DFT results

Compound	Space group	Method	⟨q_Bader⟩(Sc) [e]	⟨q_Bader⟩(Zn) [e]	⟨q_Bader⟩(N) [e]
NSc₃Zn	No. 74	DFT-r2SCAN	1.49	-2.42	-2.05